Pb2TeO5 (space group #15) by HSE06 → ΔH_f -1.07 eV per atom
KC8 (potassium graphite) (space group #191) by PBEsol → ΔH_f -0.05 eV per atom; vs experiment: KC8 (Fddd): formation enthalpy -32.1 kJ/mol
LiTiIn4 (space group #47) by r²SCAN → ΔH_f -0.10 eV per atom
CuGeI2 (space group #164) by r2SCAN+rVV10 → ΔH_f -0.17 eV per atom
Li2UF6 (space group P321) by r2SCAN+U → ΔH_f -3.61 eV per atom
LiSrN (space group Pnma) by r2SCAN+rVV10 → ΔH_f -0.65 eV per atom
Ta3N4 (space group #221) by r²SCAN → ΔH_f -1.15 eV per atom
KLi2Cu3As2 (space group R-3m) by r2SCAN+rVV10 → ΔH_f -0.28 eV per atom
YPd2Cd3 (space group P6/mmm) by PBE → ΔH_f -0.44 eV per atom
LuCuSeS (space group #11), NM calculation by r2SCAN+D4 → ΔH_f -1.45 eV per atom
ZrO(OH)2·6H2O (space group #6), NM calculation by r2SCAN+rVV10 → ΔH_f -1.35 eV per atom
KTe (dipotassium ditelluride) (space group #194) by PBE → ΔH_f -0.85 eV per atom
Li2ZnO2 (space group #137) by r2SCAN+rVV10 → ΔH_f -1.84 eV per atom
NaBiF4 (space group P4/mmm) by PBE → ΔH_f -2.56 eV per atom
NaLaSnSe4 (space group #4) by r2SCAN+rVV10 → ΔH_f -1.30 eV per atom
Cs2InSbCl6 (space group Fm-3m) by r2SCAN+rVV10 → ΔH_f -1.61 eV per atom
Cs2Pd3Te4 (space group #69) by r2SCAN+rVV10 → ΔH_f -0.75 eV per atom
BeZnSn2Sb4 (space group #121) by r²SCAN → ΔH_f -0.07 eV per atom
CaFeAgAs2 (space group P21/c) by r²SCAN → ΔH_f -0.57 eV per atom
BaIn2Cl6 (space group #148) by PBEsol → ΔH_f -1.54 eV per atom
Rb2PtTe2 (space group #71) by r2SCAN+rVV10 → ΔH_f -0.94 eV per atom
NaBaSb6 (space group #225) by PBEsol → ΔH_f -0.26 eV per atom
LiAuO2 (space group C2/m) by r2SCAN+rVV10 → ΔH_f -0.96 eV per atom
Li11V2O4F9 (space group R-3m) by r2SCAN+U → ΔH_f -2.96 eV per atom